According to PBE+U, V₂K₂O₅F₂ (C2/c) has a ΔE_f of -2.6 eV/atom.
According to LDA, Ti₃Se₂Te₄ (P3m1) (remark: doubtful: it includes the strain energy of another functional's geometry) has a ΔE_f of -0.9 eV/atom.
According to LDA, Pb3HfZr2Se9 (P3m1) (remark: doubtful: it includes the strain energy of another functional's geometry) has a ΔE_f of -0.8 eV/atom.
According to LDA, SnC (R3m) (remark: doubtful: it includes the strain energy of another functional's geometry) has a ΔE_f of 0.8 eV/atom.
According to PBE, NiCo₂Ir (P3m1) has a ΔE_f of 0.1 eV/atom.
According to PBE, cubic SrSnO3 (Pm-3m) has a ΔE_f of -2.2 eV/atom.
At the PBE level, CuAgInGaO4 (P3m1) shows a ΔE_f of -1.1 eV/atom.
According to PBEsol, ZrSi₅C₃Ge₃ (P3m1) has a ΔE_f of 0.0 eV/atom.
At the PET-OMAD-S (machine-learned potential) level, CuAgN (P-6m2) shows a ΔE_f of 0.6 eV/atom.
At the SevenNet-l3i5 (machine-learned potential) level, PbZrBa₂O₆ (I4/m) shows a ΔE_f of -2.5 eV/atom.
At the PW91 level, Na2CoMnO4 (I-4m2) (remark: doubtful) shows a ΔE_f of -1.4 eV/atom.
According to LDA, Cu₂NiO₄ (I4₁/a) has a ΔE_f of -0.9 eV/atom.
At the r2SCAN level, Ti₂SnBaO₆ (P4/mmm) (remark: doubtful: it includes the strain energy of another functional's geometry) shows a ΔE_f of -2.9 eV/atom.
At the PBE level, CoRuSn4 (P4/mmm) (remark: doubtful: it includes the strain energy of another functional's geometry) shows a ΔE_f of 0.0 eV/atom.
At the optB86b-vdW level, RuCo (R-3m) (remark: doubtful: it includes the strain energy of another functional's geometry) shows a ΔE_f of 0.2 eV/atom.
At the optB88-vdW level, BiVO2Se2 (Cmmm) (remark: doubtful: it includes the strain energy of another functional's geometry) shows a ΔE_f of -1.1 eV/atom.
At the PBE level, HfSi₂CGe₂ (P3m1) (remark: doubtful: it includes the strain energy of another functional's geometry) shows a ΔE_f of 0.2 eV/atom.
At the PET-OMat-S (machine-learned potential) level, Hf5ZrN6 (P2/m) shows a ΔE_f of -1.8 eV/atom.
According to rev-vdW-DF2, H2O (Cmc21) has a ΔE_f of -1.1 eV/atom. As measured, H2O (ice, P63/mmc) has a formation enthalpy of -70.4 kcal/mol (273 K, at 0 C, from gaseous H2 and O2).
At the MACE-MPA-0 (machine-learned potential) level, GeTe₂O₆ (P2₁/c) shows a ΔE_f of -1.4 eV/atom.
According to WC, ScAlO3 (C2/m) (remark: doubtful: it includes the strain energy of another functional's geometry) has a ΔE_f of -3.3 eV/atom.
According to PBE, Bi₂Na₂S₃Se (Imm2) has a ΔE_f of -0.7 eV/atom.
At the LDA level, Sn₃TiBa₄O₁₂ (Im-3m) (remark: doubtful: it includes the strain energy of another functional's geometry) shows a ΔE_f of -2.9 eV/atom.
At the PET-MAD-S 1.6 (machine-learned potential) level, Au₂CsCl₃ (Cmcm) shows a ΔE_f of -0.9 eV/atom.
According to PBEsol, Cu3Ag3Sn2 (Pmm2) has a ΔE_f of 0.0 eV/atom.
According to PBE, GaScO₃ (R-3) has a ΔE_f of -2.6 eV/atom.
According to PBEsol, Ba2TiTe4 (I4/mmm) has a ΔE_f of -1.2 eV/atom.
According to PBEsol, AlGa₄InAs₆ (P3m1) has a ΔE_f of -0.3 eV/atom.
According to PET-OMat-S (machine-learned potential), Ga₄EuCsH₄ (P2/m) has a ΔE_f of -0.2 eV/atom.
At the PBEsol level, GaIn₅N₆ (P3m1) shows a ΔE_f of -0.1 eV/atom.
At the LDA level, HfCuBaO₄ (I4mm) (remark: doubtful: it includes the strain energy of another functional's geometry) shows a ΔE_f of -2.7 eV/atom.
At the MACE-MPA-0 (machine-learned potential) level, BiK₄AsCl₁₂ (R-3m) shows a ΔE_f of -1.4 eV/atom.